Simulation summary

trigonal Hf$_2$TiSe$_3$Te$_3$ (space group No. 156), point defect $\mathrm{Va_{Te}}^{0}$ (site 1 of 3), supercell of 36 atoms / r2SCAN+D3(BJ) / density of states within about 0.4 eV of the Fermi level: 0.321 states/eV per atom
Ge3Si7C2 (space group P3m1), Sb substituting for Ge (next to 1 Ge and 3 Si), 1 in 12 / r2SCAN+SOC / density of states within about 0.4 eV of the Fermi level: 0.119 states/eV per atom
Ti6MoCu (space group I4/mmm), neutral Cu vacancy, 32-atom cell / r2SCAN+SOC / density of states within about 0.4 eV of the Fermi level: 1.222 states/eV per atom
tetragonal MgZr$_2$Pt (space group No. 99), point defect $\mathrm{Va_{Zr}}^{0}$ (13-fold site), supercell of 32 atoms / PBEsol / density of states within about 0.4 eV of the Fermi level: 0.642 states/eV per atom
monoclinic PtCoAl$_3$ (space group No. 11) / LDA / density of states within about 0.4 eV of the Fermi level: 0.509 states/eV per atom
HfRhNi2 (space group P4/mmm), Cu substituting for Rh, 1 in 8 / r2SCAN / density of states within about 0.4 eV of the Fermi level: 0.532 states/eV per atom / spin polarisation near the Fermi level: -36.93 % / largest spin moment on one atom: 0.221 μB
tetragonal ordered Hf$_{0.5}$Zr$_{0.5}$Pt$_6$Ag (space group No. 139) / r2SCAN / density of states within about 0.4 eV of the Fermi level: 0.756 states/eV per atom
cubic Nb$_{11}$W$_5$ (space group No. 221), point defect $\mathrm{C_{i}}^{0}$, supercell of 32 atoms / HSE06 / density of states within about 0.4 eV of the Fermi level: 0.761 states/eV per atom
trigonal NbVInC (space group No. 164), point defect $\mathrm{Ga_{In}}$, 25% Ga doping / OFR2 / density of states within about 0.4 eV of the Fermi level: 0.567 states/eV per atom
orthorhombic Ti$_3$Ir$_2$CuGaAl$_2$ (space group No. 38), point defect $\mathrm{Ti_{Ir}}^{0}$, supercell of 27 atoms / HSE06 / density of states within about 0.4 eV of the Fermi level: 0.374 states/eV per atom
monoclinic TiRu$_2$FeC (space group No. 12) / r2SCAN / density of states within about 0.4 eV of the Fermi level: 0.416 states/eV per atom
cubic WSTe (space group No. 216), point defect $\mathrm{Br_{S}}$, sublattice concentration 1/16 / r2SCAN (remark: doubtful: the cells may differ in a second way, such as a distortion that only some of them made, so their differences needn't come from the stated change) / density of states within about 0.4 eV of the Fermi level: 0.618 states/eV per atom
trigonal barium disilicide (space group No. 164) / LDA / density of states within about 0.4 eV of the Fermi level: 0.373 states/eV per atom
Ti$_4$GaC$_3$ MAX phase / vdW-DF-cx / density of states within about 0.4 eV of the Fermi level: 0.264 states/eV per atom
orthorhombic Ca$_5$InSi$_2$ (space group No. 69) / MS0 / density of states within about 0.4 eV of the Fermi level: 0.544 states/eV per atom
hexagonal ordered Hf$_{0.5}$Zr$_{0.5}$N (space group No. 187) / LAK / density of states within about 0.4 eV of the Fermi level: 0.239 states/eV per atom
L12 TiCo$_3$ (space group No. 221), point defect $\mathrm{Hf_{Ti}}$, sublattice concentration 1/8 / PBEsol (remark: doubtful: the cells may be in different spin or electronic states, so their differences needn't come from the stated change) / density of states within about 0.4 eV of the Fermi level: 1.258 states/eV per atom / spin polarisation near the Fermi level: -42.06 % / net spin moment of the cell: 19.13 μB / largest spin moment on one atom: 0.979 μB
tetragonal La$_2$RuNi$_3$Si$_4$ (space group No. 115), point defect $\mathrm{Va_{Si}}^{0}$ (site 1 of 3), supercell of 30 atoms / BEEF-vdW / density of states within about 0.4 eV of the Fermi level: 0.578 states/eV per atom
orthorhombic VW$_3$N$_4$ (space group No. 25), point defect $\mathrm{C_{i}}^{0}$, supercell of 32 atoms / r2SCAN / density of states within about 0.4 eV of the Fermi level: 0.422 states/eV per atom
rhombohedral Ba$_3$Au$_4$ (space group No. 148), point defect $\mathrm{Va_{Au}}^{0}$ (site 2 of 3), supercell of 28 atoms / r2SCAN / density of states within about 0.4 eV of the Fermi level: 0.619 states/eV per atom
orthorhombic tin monosulfide (SnS) (space group No. 38), point defect $\mathrm{Cl_{S}}$ (4-fold site), sublattice concentration 1/12 / rVV10 / density of states within about 0.4 eV of the Fermi level: 0.169 states/eV per atom
orthorhombic Zr$_4$PN$_2$ (space group No. 63), point defect $\mathrm{He_{i}}^{0}$, supercell of 28 atoms / BEEF-vdW / density of states within about 0.4 eV of the Fermi level: 0.446 states/eV per atom
tetragonal BaCuGa$_3$ (space group No. 107), point defect $\mathrm{Va_{Cu}}^{0}$, supercell of 25 atoms / HSE12s / density of states within about 0.4 eV of the Fermi level: 0.378 states/eV per atom
orthorhombic Sc$_5$Fe$_2$Cu (space group No. 69), point defect $\mathrm{Li_{Cu}}$, sublattice concentration 1/4 / r2SCAN+rVV10+SOC / density of states within about 0.4 eV of the Fermi level: 1.087 states/eV per atom
tetragonal MgMnSn (space group No. 129) / r2SCAN+rVV10 / density of states within about 0.4 eV of the Fermi level: 0.438 states/eV per atom / spin polarisation near the Fermi level: -29.88 % / largest spin moment on one atom: 4.037 μB
tetragonal Y$_4$Ag (space group No. 87) / r2SCAN+SOC / density of states within about 0.4 eV of the Fermi level: 1.248 states/eV per atom
CaCu3S3 (space group R-3), Sc substituting for Ca, 1 in 8 / r2SCAN+SOC / density of states within about 0.4 eV of the Fermi level: 0.612 states/eV per atom
tetragonal Sc$_3$Pd$_{12}$In (space group No. 123) / r2SCAN / density of states within about 0.4 eV of the Fermi level: 0.645 states/eV per atom
tetragonal Sc$_2$Pd$_2$Pb (space group No. 127) / MS0 / density of states within about 0.4 eV of the Fermi level: 0.482 states/eV per atom
Nb11Mo (space group Cmmm) / HSE03 / density of states within about 0.4 eV of the Fermi level: 1.194 states/eV per atom
monoclinic Au$_6$Ag$_2$Zn$_3$ (space group No. 12) / optB88-vdW / density of states within about 0.4 eV of the Fermi level: 0.258 states/eV per atom
trigonal WMoC (space group No. 164), point defect $\mathrm{Mo_{W}}^{0}$, supercell of 24 atoms / r2SCAN / density of states within about 0.4 eV of the Fermi level: 0.476 states/eV per atom